The (110) surface of monoclinic GaLa$_3$O (C2/m) (d$_{slab}$ = 12.4 Å) was studied in DFT (r2SCAN), where its N(E) within ~0.2 eV of E$_F$ equals 0.823 states/eV per atom. Iridium replacing titanium (3-fold site) in rhombohedral Ti$_8$C$_5$ (R$\bar{3}$m) (1/16 substitution) was studied in DFT-PBEsol, where its N(E) within ~0.4 eV of E$_F$ equals 0.504 states/eV per atom. Within hybrid DFT (HSE06), a neutral Se vacancy (site 2 of 7) in NbW3SSe7 (Pm) (24-atom cell, from the pure elements) (remark: doubtful: it includes the strain energy of another functional's geometry) is found to have a defect formation enthalpy ΔH$_f$ of 3.4 eV. Within DFT (LDA), tantalum replacing niobium in L12 Ru$_3$Nb (1/8 substitution) is found to have a N(E) within ~0.4 eV of E$_F$ of 1.113 states/eV per atom. Within HISS, the (001) surface of orthorhombic Ga$_6$ZnMg$_5$ (Immm) (d$_{slab}$ = 12.7 Å) is found to have a calculated energy band gap of 0.0 eV. Within DFT (r2SCAN), mercury replacing indium in tetragonal GaInCuAgSe$_4$ (I$\bar{4}$) (1/4 substitution) is found to have a substitutional energy of 1.5 eV. Within hybrid DFT (HSE06), the (100) surface of Sr4PbS5 (I4/mmm) (8.4 Å film) is found to have an electron affinity χ of 2.3 eV. arsenopyrite-type cobalt diantimonide was studied in DFT (r2SCAN), where its average bond length from Co to its 6 closest atoms equals 2.545 Å.